With HSE, we obtain for SrAg₂TeS (space group Cmcm, #63) (remark: doubtful: the cell and its end members may not have kept one structure) a mixing energy relative to SrAg₂Te₂ and SrAg₂S₂ in the I4/mmm structure of 9.986 meV/atom.